Calculations on F₆FeLiRh (#102) with PBE+U yield a magnetic moment per atom of 0.44 μB/atom.
With DFT-PBEsol, we obtain for crednerite (CuMnO₂) (+5.4% shear strain between [001] and [010]) (remark: not the ground state) a magnetic moment per atom of 1.00 μB/atom.